compound	space group	system	method	remark	result
tetragonal Hf₂TaIr	P4/mmm	-	SCAN+rVV10	-	near-Fermi-level density of states (DOS, window half-width ≈ 0.2 eV) 0.860 states/eV per atom; Fermi-surface average of v_F 3.880 10⁵ m/s
hexagonal TiAuAl(112̄0) slab	P6̄m2	d_slab = 10.9 Å	MS-B86bl	-	near-Fermi-level density of states (DOS, window half-width ≈ 0.2 eV) 0.985 states/eV per atom
ScNi2Ga	Fm-3m	(110) surface, 10.5 Å film	DFT-HSE06	-	near-Fermi-level density of states (DOS, window half-width ≈ 0.2 eV) 0.495 states/eV per atom
rhombohedral GaAl₄N₂As₃	R3m	-	DFT-r2SCAN	-	near-Fermi-level density of states (DOS, window half-width ≈ 0.2 eV) 0.057 states/eV per atom
tetragonal LaIrSbO(100) slab	P4/nmm	d_slab = 12.6 Å	vdW-DF-C09	-	near-Fermi-level density of states (DOS, window half-width ≈ 0.2 eV) 0.270 states/eV per atom
orthorhombic HfCoGe(100) slab	Pnma	d_slab = 16.0 Å	DFT-HSE06	-	near-Fermi-level density of states (DOS, window half-width ≈ 0.2 eV) 0.427 states/eV per atom
orthorhombic Nb₈Ge	Fmmm	-	DFT-r2SCAN	-	near-Fermi-level density of states (DOS, window half-width ≈ 0.2 eV) 0.891 states/eV per atom
rhombohedral Y₂Pd₄Sn	R3̄m	-	DFT-PBEsol	-	near-Fermi-level density of states (DOS, window half-width ≈ 0.2 eV) 0.446 states/eV per atom; G_H 30.08 GPa; modulus of elasticity (Hill average) 82.64 GPa; single-crystal elastic constant C11 182.8 GPa; single-crystal elastic constant C12 128.2 GPa; single-crystal elastic constant C13 80.19 GPa
trigonal Co₃AuSn₂(101̄0) slab	P3̄m1	d_slab = 14.9 Å	DFT-HSE06	-	near-Fermi-level density of states (DOS, window half-width ≈ 0.2 eV) 0.228 states/eV per atom; spin polarisation in the vicinity of the Fermi level -4.13 %; highest spin magnetic moment among all atomic sites 2.009 μ_B
tetragonal ScCr₂Ga₄(101) slab	I4/mmm	d_slab = 7.8 Å	r2SCAN+rVV10	-	near-Fermi-level density of states (DOS, window half-width ≈ 0.2 eV) 0.568 states/eV per atom; spin polarisation in the vicinity of the Fermi level 6.08 %
tetragonal NiAu₂Zn₃(110) slab	P4/mmm	d_slab = 8.5 Å	r2SCAN+rVV10	doubtful	near-Fermi-level density of states (DOS, window half-width ≈ 0.2 eV) 0.384 states/eV per atom
InBi	Pmmn	-	HISS+SOC	-	near-Fermi-level density of states (DOS, window half-width ≈ 0.2 eV) 0.419 states/eV per atom; Fermi-surface average of v_F 10.74 10⁵ m/s
TiIrO₄	-	(110)-cut slab, approximately 9 Å in thickness, {100}-oriented in the parent tetragonal frame, selenium in place of the outermost oxygen	DFT-HSE06	-	near-Fermi-level density of states (DOS, window half-width ≈ 0.2 eV) 0.256 states/eV per atom
cubic RhCoAl₂(110) slab	Fm3̄m	d_slab = 8.2 Å	MS-B86bl	-	near-Fermi-level density of states (DOS, window half-width ≈ 0.2 eV) 0.573 states/eV per atom
tetragonal Ti₅Mo₃	P4/mmm	-	DFT-r2SCAN	-	near-Fermi-level density of states (DOS, window half-width ≈ 0.2 eV) 1.508 states/eV per atom
trigonal In₃Sb₂	P3̄m1	-	DFT (LDA)	-	near-Fermi-level density of states (DOS, window half-width ≈ 0.2 eV) 0.353 states/eV per atom
Mg2Pd3Sb	P-3m1	(11-20) surface, 6.8 Å film	DFT-PBEsol	-	near-Fermi-level density of states (DOS, window half-width ≈ 0.2 eV) 0.537 states/eV per atom
trigonal BaLa₂Co(112̄0) slab	P3̄m1	d_slab = 10.1 Å	TASK	-	near-Fermi-level density of states (DOS, window half-width ≈ 0.2 eV) 1.075 states/eV per atom
Nb2Te	P4/nmm	sheet, 2 layers	LDA (VWN)	-	near-Fermi-level density of states (DOS, window half-width ≈ 0.2 eV) 0.732 states/eV per atom
tetragonal Sr₄Au₂N(100) slab	I4/mmm	d_slab = 7.6 Å	HISS	-	near-Fermi-level density of states (DOS, window half-width ≈ 0.2 eV) 0.472 states/eV per atom
tetragonal LaCu₂Zn₄	I4/mmm	-	MS-B86bl	-	near-Fermi-level density of states (DOS, window half-width ≈ 0.2 eV) 0.286 states/eV per atom
Ni₅Si	-	(010)-cut slab, thickness ≈ 11 Å, Pt substituted for the outermost Ni	DFT-PBEsol	-	near-Fermi-level density of states (DOS, window half-width ≈ 0.2 eV) 1.130 states/eV per atom; spin polarisation in the vicinity of the Fermi level -21.37 %; highest spin magnetic moment among all atomic sites 0.197 μ_B
tetragonal HfPd₂In	P4/mmm	-	DFT-PBEsol	-	near-Fermi-level density of states (DOS, window half-width ≈ 0.2 eV) 0.505 states/eV per atom; Fermi-surface average of v_F 4.222 10⁵ m/s
rhombohedral Pd₂Ni₂Zn₃(110) slab	R3̄m	d_slab = 10.5 Å	DFT-PBEsol	-	near-Fermi-level density of states (DOS, window half-width ≈ 0.2 eV) 0.516 states/eV per atom
C40 TiSi2	P6222	(0001) surface, 6.5 Å film	DFT-PBEsol	-	near-Fermi-level density of states (DOS, window half-width ≈ 0.2 eV) 0.823 states/eV per atom
orthorhombic TaW₂B₄(100) slab	Immm	d_slab = 7.7 Å	DFT-PBEsol	-	near-Fermi-level density of states (DOS, window half-width ≈ 0.2 eV) 0.535 states/eV per atom
tetragonal PtAu₅Ag₄(110) slab	P4/mmm	d_slab = 8.1 Å	DFT-r2SCAN	doubtful	near-Fermi-level density of states (DOS, window half-width ≈ 0.2 eV) 0.366 states/eV per atom
Ti8C2N	C2/m	(001) surface, 4.5 Å film	AM05	-	near-Fermi-level density of states (DOS, window half-width ≈ 0.2 eV) 1.393 states/eV per atom
tetragonal TaW₄(100) slab	I4/m	d_slab = 7.1 Å	DFT-PBEsol	-	near-Fermi-level density of states (DOS, window half-width ≈ 0.2 eV) 0.805 states/eV per atom
rhombohedral Ba₆IrPt(112̄0) slab	R3̄	d_slab = 7.6 Å	TASK	-	near-Fermi-level density of states (DOS, window half-width ≈ 0.2 eV) 0.854 states/eV per atom
rhombohedral La₂RuSi(112̄0) slab	R3m	d_slab = 6.3 Å	DFT-r2SCAN	-	near-Fermi-level density of states (DOS, window half-width ≈ 0.2 eV) 0.751 states/eV per atom
monoclinic NbMo₄SSe₉	Cm	2D sheet, 1 monolayer	r2SCAN+D3(BJ)	-	near-Fermi-level density of states (DOS, window half-width ≈ 0.2 eV) 0.422 states/eV per atom